Computed values

compound, symmetry, case, theory, remark, result
FeNbSe4 (iron niobium selenide), -, nanosheet, r2SCAN meta-GGA, -, work function Φ 4.95 eV
PbSi5C6, P31m, -, DFT (PBE), -, directionally averaged hole effective mass (harmonic mean) 0.633 m0; shear modulus (VRH average) 153.9 GPa; Hill-averaged Young's modulus 362.6 GPa; single-crystal elastic constant C11 414.4 GPa; single-crystal elastic constant C12 93.33 GPa
monoclinic Co3PdTe4 (cobalt palladium telluride), "P2/m, No. 10", -, DFT (PBE), doubtful, N(E) within ~0.2 eV of EF 0.930 states/eV per atom
Sc2InAl2N5, R-3m, -1% uniaxial strain along [0001], MACE-MPA-0 (machine-learned potential), -, strain energy per atom 1.179 meV/atom; stress along the uniaxial loading direction (positive for tension) -3.518 GPa